Computed values

[DFT-r2SCAN] Sc4Ir7Si6 (Im-3m): formation energy = -1.13 eV per atom
[DFT-PBEsol] La5Sn2Bi2 (Cmce), (100) surface: surface energy = 0.65 J/m²